DFT results

Ge substituting for C in Zr4CN3 [P4/mmm] (1 in 4) was studied in r2SCAN, where its substitution energy equals 4.14 eV. Within r2SCAN, FeIr3Zn2(010) [Cmmm] (film 12.7 angstroms in thickness) is found to have a net moment of 0.72 μB per atom. Within r2SCAN, NaN3(10-10) [R-3m] (film 10.5 angstroms in thickness) is found to have a computed band gap of 2.00 eV. Neutral C on the N site (CN) in CsNiC2N2Br [I4/mmm] (supercell of 28 atoms) was studied in LDA (remark: doubtful: the moment doesn't fit the electron count, so bands are partly filled on this k-mesh), where its computed widest gap near the Fermi level equals 0.550 eV and its computed gap between filled and empty levels equals 0.000 eV. Within r2SCAN+D3(BJ), a neutral S vacancy (site 5 of 7) in Ta2W2S7Te [P3m1] (36-atom cell) is found to have a density of states within about 0.4 eV of the Fermi level of 0.293 states/eV per atom. A neutral Rb vacancy (VRb) (7-fold site) in Rb3RhF6 [P-1] (supercell of 30 atoms) was studied in PBEsol+DMFT, where its largest lasting moment of a d shell in the paramagnet equals 0.024 μB and its largest instantaneous moment of a d shell equals 0.856 μB. Cl substituting for O (site 1 of 6) in KNaNb2O6 [Pm] (1 in 24) was studied in PBEsol, where its computed widest gap near the Fermi level equals 1.684 eV and its computed gap between filled and empty levels equals 0.000 eV. Sb incorporated on the Sn sublattice (SbSn) in ordered Sn0.125Ge0.625Si0.25 [I-4] (1 of 5 replaced) was studied in HSE06, where its computed widest gap near the Fermi level equals 0.756 eV and its computed gap between filled and empty levels equals 0.000 eV.